{"compound": "InGaZnO4", "space_group": "No. 10", "system": "substitutional Hf on the In site next to a Ga monovacancy, ordered cation arrangement, at the In site with 6 O nearest neighbours, mean distance 2.19 Å, net magnetization 1 μB in charge state -1 and 0 μB in charge state -2", "method": "HISS", "ΔQ (-1/-2) [amu^½ Å]": 3.88, "ΔR_max between charge states -1 and -2 [Å]": 0.21}
{"compound": "α-Al2O3", "system": "substitutional Mo on the Al site, spin magnetic moments of 2 and 1 μB in charge states -1 and -2, respectively", "method": "DFT (r2SCAN)", "ΔQ (-1/-2) [amu^½ Å]": 1.55, "ΔR_max between charge states -1 and -2 [Å]": 0.14}
{"compound": "rhombohedral LaAlO3", "space_group": "No. 167", "system": "substitutional Ca on the La site, spin magnetic moments of 2 and 1 μB in charge states +1 and 0, respectively", "method": "HISS", "ΔQ (+1/0) [amu^½ Å]": 2.79, "ΔR_max between charge states +1 and 0 [Å]": 0.19}
{"compound": "HfZrO4", "space_group": "Pc", "system": "interstitial N, net spin 1 μB at charge -2 and 0 μB at charge -3", "method": "DD-r2SCAN", "remark": "one charge is never the lowest (negative U); the same atoms are lower as another defect", "ΔQ (-2/-3) [amu^½ Å]": 3.61, "ΔR_max between charge states -2 and -3 [Å]": 0.18}
{"compound": "diamond cubic Si", "space_group": "No. 227", "system": "substitutional Te dopant next to the C interstitial, spin magnetic moments of 0 and 1 μB in charge states +2 and +1, respectively", "method": "hybrid DFT (HSE06)", "ΔQ (+2/+1) [amu^½ Å]": 6.04, "ΔR_max between charge states +2 and +1 [Å]": 0.59}
{"compound": "interstitial-type O defect near the boundary of non-crystalline La2O3 on non-crystalline SiO2", "system": "d = 5.3 Å from interface 1 into a-La2O3, first shell: 3 La / 1 O (charge +2), 4 La (charge -2)", "method": "hybrid DFT (HSE06)", "remark": "one site in one model; includes a wider rearrangement of the stack; the defect moves or rebonds away from this site; this method missed its lab check; includes rebonding", "ΔQ (0/-2) [amu^½ Å]": 24.4}
{"compound": "wurtzite ZnO", "space_group": "No. 186", "system": "substitutional N on the O site next to a Zn monovacancy, μ_tot(q = +3) = 0 μB, μ_tot(q = +2) = 1 μB, q = +2 in a metastable atomic configuration", "method": "HISS", "remark": "it has rearranged away from the named sites; the same atoms are lower as another defect; one charge is never the lowest (negative U)", "ΔQ (+3/+2) [amu^½ Å]": 3.92, "ΔR_max between charge states +3 and +2 [Å]": 0.27}
{"compound": "monoclinic ZrO2", "space_group": "No. 14", "system": "substitutional Sc on the Zr site, spin magnetic moments of 1 and 0 μB in charge states 0 and -1, respectively", "method": "DFT (r2SCAN)", "remark": "the same atoms are lower as another defect; depends on the cell's size", "ΔQ (0/-1) [amu^½ Å]": 0.53, "ΔR_max between charge states 0 and -1 [Å]": 0.02}
{"compound": "interstitial H near the interface of SiO2 on relaxed Si0.75Ge0.25(001)", "system": "5.8 Å inside a-SiO2 from interface 2, coordinated by 1 O (q = +1) or 1 Si (q = -1)", "method": "hybrid DFT (HSE06)", "remark": "one site in one model; one charge is only metastable; its depth differs with its charge; this method missed its lab check; includes rebonding", "ΔQ (0/-1) [amu^½ Å]": 8.1}
{"compound": "B1 MgO", "system": "substitutional Pt on the Mg site, spin magnetic moments of 2 and 1 μB in charge states 0 and -1, respectively", "method": "DFT (r2SCAN)", "ΔQ (0/-1) [amu^½ Å]": 1.97, "ΔR_max between charge states 0 and -1 [Å]": 0.23}
{"compound": "zinc-blende GaAs", "system": "substitutional Sn on the Ga site next to a Ga monovacancy, spin magnetic moments of 1 and 0 μB in charge states -1 and -2, respectively", "method": "DD-r2SCAN", "ΔQ (-1/-2) [amu^½ Å]": 2.97, "ΔR_max between charge states -1 and -2 [Å]": 0.20}
{"compound": "S substituting for O near the interface of amorphous HfO2 on single-layer WS2", "system": "interface 1, depth 3.0 Å into a-HfO2, 3 hafnium neighbors", "method": "HSE06+D3(BJ)", "remark": "one site in one model; a metastable level; includes a wider rearrangement of the stack; not converged with the cell's size; this method missed its lab check; includes rebonding", "ΔQ (+4/+3) [amu^½ Å]": 27.5}
{"compound": "an O vacancy near the interface of orthorhombic HfO2(100) on amorphous SiO2", "system": "4.4 Å into the amorphous SiO2 from interface 1, at a site bonded to 2 Si", "method": "hybrid DFT (HSE06)", "remark": "one site in one model; a metastable level; this method missed its lab check; includes rebonding", "ΔQ (+1/0) [amu^½ Å]": 15.5}
{"compound": "Zn-on-Si substitutional defect near the amorphous SiO2/amorphous InGaZnO4 heterointerface", "system": "interface 1, depth 5.3 Å into a-SiO2, 4 oxygen neighbors", "method": "hybrid DFT (HSE06)", "remark": "one site in one model; involves a charge at which the stack's own anions bond to each other; this method missed its lab check; includes rebonding", "ΔQ (0/-2) [amu^½ Å]": 15.2}
{"compound": "α-quartz SiO2", "space_group": "P3221", "system": "S on O's site next to Sn on Si's site, net spin 1 μB at charge +1 and 0 μB at charge 0", "method": "DFT (r2SCAN)", "ΔQ (+1/0) [amu^½ Å]": 4.27, "ΔR_max between charge states +1 and 0 [Å]": 0.30}
{"compound": "La on Hf's site near the interface of amorphous HfO2 on amorphous InGaZn4O7", "system": "0.8 Å into the amorphous HfO2 from interface 1, at a site bonded to 5 O", "method": "hybrid DFT (HSE06)", "remark": "one site in one model; involves a charge at which the stack's own anions bond to each other; this method missed its lab check; includes rebonding", "ΔQ (+1/-1) [amu^½ Å]": 10.7}
{"compound": "baddeleyite-type HfO2", "system": "substitutional Sn on the Hf site next to substitutional Ta on the Hf site, spin magnetic moments of 1 and 2 μB in charge states -2 and -3, respectively", "method": "DFT (r2SCAN)", "remark": "the pair isn't bound at some charges; one charge would lose its carrier to a band", "ΔQ (-2/-3) [amu^½ Å]": 1.68, "ΔR_max between charge states -2 and -3 [Å]": 0.09}
{"compound": "rutile SnO2", "space_group": "No. 136", "system": "substitutional C on the O site, spin magnetic moments of 0 and 1 μB in charge states 0 and -1, respectively", "method": "DFT (r2SCAN)", "remark": "one charge is never the lowest (negative U); a lower electronic state was found", "ΔQ (0/-1) [amu^½ Å]": 1.86, "ΔR_max between charge states 0 and -1 [Å]": 0.08}
{"compound": "single arsenic vacancy near the interface of fully strained In0.5Ga0.5As on (001)-oriented InP", "system": "distance into In0.5Ga0.5As from interface 2: 9.6 Å, first coordination shell of 2 Ga and 2 In", "method": "hybrid DFT (HSE06)", "remark": "one site in one model; one charge is only metastable; this method missed its lab check; includes rebonding", "ΔQ (+3/+1) [amu^½ Å]": 18.1}
{"compound": "rutile (TiO2)", "system": "Ti monovacancy, spin magnetic moments of 2 and 1 μB in charge states 0 and -1, respectively", "method": "HISS", "remark": "one charge is never the lowest (negative U); depends on the cell's size", "ΔQ (0/-1) [amu^½ Å]": 5.71, "ΔR_max between charge states 0 and -1 [Å]": 0.98}
{"compound": "oxygen vacancy near the GeO2/Ge(001) interface", "system": "interface 1, depth 0.4 Å into a-GeO2, 2 germanium neighbors", "method": "hybrid DFT (HSE06)", "remark": "one site in one model; one charge is only metastable; not converged with the cell's size; this method missed its lab check; includes rebonding", "ΔQ (+2/0) [amu^½ Å]": 23.1}
{"compound": "near-interface In vacancy in Al2O3/In0.5Ga0.5As(110)", "system": "interface 2 (lower In0.5Ga0.5As (110) vs Al2O3), 2.6 Å into In0.5Ga0.5As, site with 4 As bonds", "method": "hybrid DFT (HSE06)", "remark": "one site in one model; one charge is only metastable; includes a wider rearrangement of the stack; the defect moves or rebonds away from this site; not converged with the cell's size; a charge may be bound only by the small cell; an unsure charge correction; this method missed its lab check; includes rebonding", "ΔQ (-1/-3) [amu^½ Å]": 10.6}
{"compound": "4H-SiC", "space_group": "No. 186", "system": "substitutional Ge on the Si site next to a Si-on-C antisite defect, hk configuration, Si(h) and C(k) sites, total magnetic moment 1 μ_B for q = +1 and 0 μ_B for q = 0", "method": "hybrid DFT (HSE06)", "remark": "the same atoms are lower as another defect", "ΔQ (+1/0) [amu^½ Å]": 0.76, "ΔR_max between charge states +1 and 0 [Å]": 0.05}
{"compound": "CaF2", "space_group": "Fm-3m", "system": "vacancy of F, net spin 0 μB at charge +1 and 1 μB at charge 0", "method": "HISS", "ΔQ (+1/0) [amu^½ Å]": 3.60, "ΔR_max between charge states +1 and 0 [Å]": 0.24}